DFT results

VMo₂Al in Ama2, No. 40
functional: r²SCAN
reflectance at 450 nm: 59 %
reflectance at 550 nm: 58 %
reflectance at 633 nm: 58 %
reflectance at 650 nm: 58 %

Sr₂LaMg in P4mm, No. 99
functional: r²SCAN
Fermi-level DOS projected onto Sr 4d orbitals (per eV per Sr atom): 0.59
Fermi-level DOS projected onto La 5d orbitals (per eV per La atom): 1.23
Fermi-level DOS projected onto La 4f orbitals (per eV per La atom): 0.11

Ni₂O(PO₄) in Pnma, No. 62
functional: r2SCAN+U
DOS at EF: 0.19 per eV per atom

Hf₂TiCu₄Si₄ in Immm, No. 71
functional: r²SCAN
Fermi-level DOS projected onto Hf 5d orbitals (per eV per Hf atom): 0.88
Fermi-level DOS projected onto Ti 3d orbitals (per eV per Ti atom): 1.64
Fermi-level DOS projected onto Cu 3d orbitals (per eV per Cu atom): 0.090
Fermi-level DOS projected onto Si 3p orbitals (per eV per Si atom): 0.12